| Compound | Symmetry | Case | Method | Remark | Result |
|---|---|---|---|---|---|
| CoNiSi | Pnma | (013) facet | RPBE | - | RPBE adsorption energy of C 2.34 eV; RPBE adsorption energy of O -0.12 eV; ΔE_C* − ΔE_O* (RPBE) 2.47 eV |
| LaPt2Sn | P63/mmc | (10-12) facet | RPBE | - | RPBE adsorption energy of C 3.19 eV; CH3 adsorption energy using the revised PBE functional of Hammer, Hansen and Nørskov 0.84 eV; RPBE adsorption energy difference ΔE_C − ΔE_CH3 2.35 eV |
| ScIrSb | F-43m | (111) surface | RPBE | - | RPBE adsorption energy of C 2.78 eV |
| Pt2InSn2 | P63/mmc | (0001) facet | RPBE | - | RPBE adsorption energy of C 4.58 eV; CH3 adsorption energy using the revised PBE functional of Hammer, Hansen and Nørskov 0.96 eV; RPBE adsorption energy difference ΔE_C − ΔE_CH3 3.62 eV |
| AuCu3-type NpPd3 | - | (100) facet | RPBE | - | RPBE adsorption energy of C 2.47 eV; RPBE adsorption energy of O -1.26 eV; ΔE_C* − ΔE_O* (RPBE) 3.73 eV |
| Nd2Ni4GeP3 | P4mm | (103) facet | RPBE | - | RPBE adsorption energy of C 3.06 eV |
| Pt2In2Sn | P63/mmc | (0001) surface | RPBE | relaxed again to a volume 11% larger than its try's | RPBE adsorption energy of C 4.43 eV; CH3 adsorption energy using the revised PBE functional of Hammer, Hansen and Nørskov 1.07 eV; RPBE adsorption energy difference ΔE_C − ΔE_CH3 3.36 eV |
| Pt6In4B | R-3m | (0001) surface | RPBE | - | RPBE adsorption energy of C 4.03 eV; CH3 adsorption energy using the revised PBE functional of Hammer, Hansen and Nørskov 0.80 eV; RPBE adsorption energy difference ΔE_C − ΔE_CH3 3.23 eV |
| LaCuGe | P-6m2 | (10-11) facet | RPBE | - | RPBE adsorption energy of C 2.47 eV |
| LaPd2Ga3 | P6/mmm | (10-10) facet | RPBE | - | RPBE adsorption energy of C 2.67 eV |
| RhCu6Au | Cmmm | (110) facet | RPBE | - | RPBE adsorption energy of C 2.24 eV |
| TbPtP | P-6m2 | (10-11) facet | RPBE | - | RPBE adsorption energy of C 2.72 eV; CH3 adsorption energy using the revised PBE functional of Hammer, Hansen and Nørskov 0.36 eV; RPBE adsorption energy difference ΔE_C − ΔE_CH3 2.36 eV |
| TbMgRh | P-62m | (11-20) facet | RPBE | - | RPBE adsorption energy of C 2.22 eV |
| Co4Zn5Ge3 | P4mm | (001) surface | RPBE | relaxed again to a volume 9% larger than its try's | RPBE adsorption energy of C 3.74 eV; CH3 adsorption energy using the revised PBE functional of Hammer, Hansen and Nørskov 0.60 eV; RPBE adsorption energy difference ΔE_C − ΔE_CH3 3.14 eV |
| YCuPb | P63mc | (10-12) facet | RPBE | - | RPBE adsorption energy of C 2.26 eV |
| Pt5InP | P4/mmm | (112) facet | RPBE | - | RPBE adsorption energy of C 2.29 eV |